r²SCAN+rVV10 gives Co2(CN2)3 in C2/m a mean atomic volume of 10 Å^3/atom.

DFT (r2SCAN) gives Li5CN3 in R32 a volumetric mass density of 1.90 g/cm³, a decomposition energy ΔEd (compound minus competing phases) of 149 meV per atom and a crystal binding energy relative to isolated atoms of 3.79 eV atom⁻¹.